First-principles data

Formula; Case; Method; Remark; Result
O_i defect in a W(001)–orthorhombic Hf0.5Zr0.5O2–W(001) heterostructure; N = 7.5×10¹³ cm⁻², 1.6 Å from the electrode's outermost plane at interface 2; HSE; one site in one model; "ΔN_Bader of the electrode due to the defect (positive for electrons gained) -0.96; charge state of the O atom by Bader charge partitioning -1.35 e"
oxygen vacancy in TaN(001)/a-Al2O3/TaN(001) stack with oxygen content raised by 4.8 atoms per nm²; 2.0 Å from the outermost electrode layer at interface 1, site with 2 Al + 1 Ta nearest neighbours, areal density 8.0×10¹³ cm⁻²; r²SCAN; "one site in one model; includes another atom's leaving its site"; "ΔN_Bader of the electrode due to the defect (positive for electrons gained) 0.87; d_min(Al–Al) across the vacancy 3.29 Å"
hydrogen on oxygen's site in a stack of monoclinic HfO2(010) sandwiched between TiN(001) electrodes with 3.7 more oxygen atoms per nm²; 2.0 Å from the outermost electrode layer at interface 1, site with 2 Hf + 1 Ti nearest neighbours, areal density 9.4×10¹³ cm⁻²; HSE; one site in one model; "ΔN_Bader of the electrode due to the defect (positive for electrons gained) 0.57; charge state of the H atom by Bader charge partitioning -0.66 e"
interstitial O in a heterostructure of amorphous Ta2O5 between TiN(001) electrodes; N = 8.6×10¹³ cm⁻², 1.9 Å from the electrode's outermost plane at interface 2; r²SCAN; one site in one model; "ΔN_Bader of the electrode due to the defect (positive for electrons gained) -0.72; closest-neighbor bond length of the O atom, to Ti 1.96 Å; charge state of the O atom by Bader charge partitioning -1.21 e"
interstitial oxygen in a stack of amorphous HfO2 sandwiched between TaN(001) electrodes with 4.8 more O atoms per nm²; N = 8.0×10¹³ cm⁻², 1.9 Å from the electrode's outermost plane at interface 2; r²SCAN; one site in one model; "ΔN_Bader of the electrode due to the defect (positive for electrons gained) -1.12; closest-neighbor bond length of the O atom, to Ta 2.02 Å; charge state of the O atom by Bader charge partitioning -1.27 e"
La on Si's site in a stack of amorphous SiO2 between Mo(110) electrodes with 1.8 more O per nm²; 4-fold O-coordinated site in a-SiO2, 7.2 Å from the electrode's outermost plane at interface 1, 8.9×10¹³ cm⁻²; r²SCAN; one site in one model; "ΔN_Bader of the electrode due to the defect (positive for electrons gained) 0.00; charge state of the La atom by Bader charge partitioning 2.22 e; closest-neighbor bond length of the La atom, to O 2.15 Å"
Y_Hf defect in an MIM stack of orthorhombic Hf0.5Zr0.5O2 between TiN(111) electrodes with an excess of 5.6 O/nm²; site 2.9 Å from the electrode's outer plane (interface 1), 7 O neighbours, 6.3×10¹³ /cm²; HSE; "one site in one model; run without spin"; "ΔN_Bader of the electrode due to the defect (positive for electrons gained) -0.41; charge state of the Y atom by Bader charge partitioning 2.18 e"
substitutional Mg_Hf in a Mo(110)/m-HfO2(010)/Mo(110) stack with 5.6 excess O atoms per nm²; 7-fold O-coordinated site in m-HfO2, 3.2 Å from the electrode's outermost plane at interface 1, 9.4×10¹³ cm⁻²; LAK; one site in one model; "ΔN_Bader of the electrode due to the defect (positive for electrons gained) -0.75; charge state of the Mg atom by Bader charge partitioning 1.77 e"
interstitial nitrogen in a monoclinic ZrO2(010) stack between TiN(001) electrodes; N = 9.2×10¹³ cm⁻², 2.0 Å from the electrode's outermost plane at interface 1; GGA-PBEsol; "one site in one model; the defect moves or rebonds away from this site"; "ΔN_Bader of the electrode due to the defect (positive for electrons gained) -1.03; charge state of the N atom by Bader charge partitioning -1.57 e"
Si on Al's site in a stack of amorphous Al2O3 between Mo(110) electrodes with 6.2 more O per nm²; 2.9 Å from the electrode's outer plane at interface 1, at a site bonded to 5 O, 8.9×10¹³ per cm²; LAK; "one site in one model; includes another atom's leaving its site"; "ΔN_Bader of the electrode due to the defect (positive for electrons gained) 0.39; charge state of the Si atom by Bader charge partitioning 3.36 e"
interstitial H in a metal/insulator/metal stack of amorphous SiO2 between Ru(0001) electrodes, with 1.1 more O per nm²; N = 10.5×10¹³ cm⁻², 1.1 Å from the electrode's outermost plane at interface 1; r²SCAN; one site in one model; "ΔN_Bader of the electrode due to the defect (positive for electrons gained) -0.29; closest-neighbor bond length of the H atom, to Ru 1.89 Å; charge state of the H atom by Bader charge partitioning -0.29 e"
an O vacancy in a stack of amorphous HfO2 between Ti3AlC(001) electrodes; 2.1 Å from the electrode's outer plane at interface 2, at a site bonded to 2 Hf + 1 Ti, 7.2×10¹³ per cm²; r²SCAN; one site in one model; "ΔN_Bader of the electrode due to the defect (positive for electrons gained) -0.01; separation of the closest Hf–Ti pair of neighbours across the vacancy 2.84 Å"
Si on Hf's site in a stack of amorphous HfO2 between Ru(0001) electrodes; 3.0 Å from the outermost electrode layer at interface 1, site with 5 O + 3 Ru nearest neighbours, areal density 10.5×10¹³ cm⁻²; GGA-PBEsol; "one site in one model; includes another atom's leaving its site"; "ΔN_Bader of the electrode due to the defect (positive for electrons gained) -0.17; charge state of the Si atom by Bader charge partitioning 3.21 e"
C on O's site in a stack of amorphous SiO2 between TiN(001) electrodes with 1.7 more O per nm²; 2.7 Å from the electrode's outer plane at interface 1, at a site bonded to 2 Si + 1 Ti, 8.6×10¹³ per cm²; r²SCAN; "one site in one model; the defect moves or rebonds away from this site; includes another atom's leaving its site"; "ΔN_Bader of the electrode due to the defect (positive for electrons gained) -0.97; closest-neighbor bond length of the C atom, to Si 1.74 Å; charge state of the C atom by Bader charge partitioning -2.82 e"
oxygen vacancy in TiN(001)/a-Al2O3/TiN(001) stack with oxygen content raised by 5.2 atoms per nm²; 1.9 Å from the outermost electrode layer at interface 1, site with 2 Al + 1 Ti nearest neighbours, areal density 8.6×10¹³ cm⁻²; r²SCAN; one site in one model; "ΔN_Bader of the electrode due to the defect (positive for electrons gained) 0.75; separation of the closest Ti–Al pair of neighbours across the vacancy 3.54 Å"
interstitial N in a stack of monoclinic HfO2(010) between W(110) electrodes; 1.3 Å from the electrode's outer plane at interface 1, 9.4×10¹³ per cm²; HSE; one site in one model; "ΔN_Bader of the electrode due to the defect (positive for electrons gained) -1.30; charge state of the N atom by Bader charge partitioning -1.61 e"
H interstitial in an W(110)/amorphous Al2O3/W(110) stack; distance 8.7 Å to the electrode's outermost atomic plane, interface 1, in the a-Al2O3 layer, 8.8×10¹³ cm⁻²; HSE; "one site in one model; another charge is nearly as low; unstable Bader basins"; "ΔN_Bader of the electrode due to the defect (positive for electrons gained) 0.42; charge state of the H atom by Bader charge partitioning 0.64 e"
interstitial O in the stack W(110)/amorphous SiO2/W(110), with 1.8 additional O/nm²; N = 8.8×10¹³ cm⁻², 2.0 Å from the electrode's outermost plane at interface 2; HSE; one site in one model; "ΔN_Bader of the electrode due to the defect (positive for electrons gained) -0.31; charge state of the O atom by Bader charge partitioning -1.47 e"
H interstitial in an Pt(111)/amorphous ZrO2/Pt(111) stack; N = 9.9×10¹³ cm⁻², 2.2 Å from the electrode's outermost plane at interface 1; GGA-PBEsol; one site in one model; "ΔN_Bader of the electrode due to the defect (positive for electrons gained) 0.37; charge state of the H atom by Bader charge partitioning 0.58 e"
oxygen vacancy in TaN(001)/a-SiO2/TaN(001) stack with oxygen content raised by 4.0 atoms per nm²; 2-fold Si-coordinated site in a-SiO2, 3.9 Å from the electrode's outermost plane at interface 1, 8.0×10¹³ cm⁻²; r²SCAN; one site in one model; "ΔN_Bader of the electrode due to the defect (positive for electrons gained) -0.01; d_min(Si–Si) across the vacancy 2.41 Å"
N on O's site in a stack of amorphous HfO2 and amorphous SiO2 between TiN(001) electrodes with 1.7 more O per nm²; site 2.1 Å from the electrode's outer plane (interface 2, amorphous SiO2), 1 Si + 1 Ti neighbours, 8.6×10¹³ /cm²; HSE; one site in one model; "ΔN_Bader of the electrode due to the defect (positive for electrons gained) -0.22; charge state of the N atom by Bader charge partitioning -1.70 e"